Computed values

| crystal | space group | theory | result |
|---|---|---|---|
| Ca6Al7 | R-3m | r2SCAN | average Bader charge of Ca 1.01 e; average Bader charge of Al -0.87 e |
| TlMn3Br8 | R-3m | r2SCAN+U+rVV10 | average Bader charge of Tl 0.86 e; average Bader charge of Mn 1.35 e; average Bader charge of Br -0.62 e |
| C6H18CoHgN4S5Sb2 | P-1 | r2SCAN+rVV10 | average Bader charge of N -1.14 e; average Bader charge of H 0.16 e; average Bader charge of Hg 0.54 e; average Bader charge of Co 1.16 e; average Bader charge of Sb 1.18 e; average Bader charge of C 0.32 e |
| CsBa(BH4)3 | P21212 | r2SCAN | average Bader charge of Cs 0.89 e; average Bader charge of Ba 1.60 e; average Bader charge of B 1.79 e; average Bader charge of H -0.65 e |